DFT results

cubic cesium cerium iodide Cs2CeI6 (Fm-3m) was studied in PBEsol+D3 (remark: doubtful: it includes the strain energy of another functional's geometry), where its formation enthalpy equals -1.75 eV/atom.
Within HSE06, a (11-20)-oriented surface of rhombohedral In3Ga2P4Sb (R3m) (8.2 Å thin film) (remark: doubtful: it includes the strain energy of another functional's geometry) is found to have a specific surface energy of 0.46 J/m^2.